PBE+D3 predicts that rubidium superoxide in #139 has an elastic constant C13 of 4.00 GPa, an elastic constant C33 of 51.22 GPa, an elastic constant C44 of 2.52 GPa and a Poisson's ratio (Hill average) of 0.327.
PET-OMAD-S (machine-learned potential) gives Nb₃Au₅ in #229 a volume of 17.4 Å³/atom.
DFT (PBEsol) predicts that potassium magnesium chloride in #221 has a density of 2.339 g/cm³, a mean distance to the nearest neighbour of 2.674 Å, a lattice constant a of 4.939 Å and a mean distance from the Cl site to its 2 nearest neighbours of 2.470 Å. When KMgCl3 (phase not stated) is measured, the density is 2.2 g/cm³.
revTPSS predicts that CrB-type calcium monosilicide in #63 has a calculated band gap of 0.00 eV.
optB86b-vdW gives rocksalt strontium selenide (uniaxial [001] strain of +1.5%, laterally clamped) a hole mass (harmonic mean over directions) of 0.423 m_e, an energy relative to the unstrained cell of 2.067 meV/atom and a uniaxial stress, positive in tension of 1.476 GPa.
DFT (PBEsol) predicts that SrCd₂As₂ in #12 has a shear modulus (Hill average) of 30.04 GPa, a Young's modulus (Hill average) of 75.84 GPa, a highest zone-centre vibration of the computed cell of 182.3 cm⁻¹, a Poisson's ratio (Hill average) of 0.262, a longitudinal speed of sound in a polycrystal of 3.903 km/s and a transverse speed of sound in a polycrystal of 2.216 km/s.
vdW-DF-C09 gives magnesium orthosilicate in #227 a mean electron effective mass of 0.37 m_e.
r2SCAN meta-GGA gives c-boron phosphide a mean electron effective mass of 0.30 m_e. In experiments on it, the electron mass is 0.67 m_e (zincblende, 300 K).
revPBE gives ZrTi₂HfN₄ in #99 a density of states within about 0.2 eV of the Fermi level of 0.407 states/eV per atom.
DFT (PBEsol) predicts that RuNbCN in #160 has a formation energy of -0.34 eV/atom.
HSE06@PBE gives zincblende indium(III) phosphide in #216 (uniaxial [110] strain of +2.4%, laterally clamped) a calculated smallest direct gap of 1.132 eV. Measurements on unstrained InP (zincblende, F-43m) find a band gap of 1.42 eV (0 K).
SevenNet-0 (machine-learned potential) gives BN in F-43m (+1% biaxial strain in the (111) plane) an energy relative to the unstrained cell of 3.231 meV/atom and a mean in-plane stress, positive in tension of 8.643 GPa.